First-principles data

Formula  Space group  Case  Method  Remark  Substitution energy [eV]
InGaZnO4  R3m  Si_Ga, 1 out of 4  r2SCAN  -  -0.6
SiZrO4  I-4m2  Ta_Zr, at a (001) biaxial strain of -3.6% (ordered structure's axes), site fraction 1/5  vdW-DF-C09  doubtful: it includes the strain energy of another functional's geometry  3.0